Computed values

Q: What does DFT (LDA) give for a (010) film of MoPt5 (around 12 Å in thickness)?
A: The calculated Eg is 0.00 eV.